First-principles data

| Crystal | Symmetry | Functional | n (HSE06) | HSE06 birefringence |
|---|---|---|---|---|
| Li2CN2 (lithium cyanamide) | #139 | HSE06, on the structure from r²SCAN, of the electrons alone, at long wavelengths | 1.616 | 0.424 |
| Cs2RbTlF6 | #225 | HSE06, on the structure from r²SCAN, of the electrons alone, at long wavelengths | 1.476 | 0.000 |
| LiPF6 | R-3 | HSE06, on the structure from r²SCAN+rVV10, of the electrons alone, at long wavelengths | 1.298 | 0.009 |
| TlAsF4 | P21/m | HSE06, on the structure from r²SCAN, of the electrons alone, at long wavelengths | 1.639 | 0.056 |